Computed values

According to SG4, S3Ta2Te3W [#8] (remark: doubtful: it includes the strain energy of another functional's geometry) has an excess enthalpy over a mechanical mixture of C2/m Ta2WTe6 and C2/m Ta2WS6 of 0.029 meV atom⁻¹.